hexagonal gallium mononitride, V_N, charge 0, spin 1/2, about Cs symmetry, nucleus: Ga with 4 N at 1.94 to 1.96 Å, 6.05 Å from the atom with the most spin, mean of 2 alike by DD-PBE0 on HSE06 geometries (remark: the isotropic part lacks core polarization) => isotropic ⁶⁹Ga hyperfine coupling a 29.1 MHz, axial ⁶⁹Ga hyperfine coupling b (A∥ = a + 2b) 2.21 MHz
beta-gallium sesquioxide (space group C2/m), V_Ga, charge +1, spin 1, on the Ga site with 4 O at a mean 1.84 Å, about C1 symmetry, nucleus: Ga with 4 O at 1.80 to 1.99 Å, 6.39 Å from the atom with the most spin by DD-PBE0 on HSE06 geometries (remark: a lower, rearranged state exists; the state is in doubt; the isotropic part lacks core polarization) => isotropic ⁶⁹Ga hyperfine coupling a -13.7 MHz, axial ⁶⁹Ga hyperfine coupling b (A∥ = a + 2b) 0.68 MHz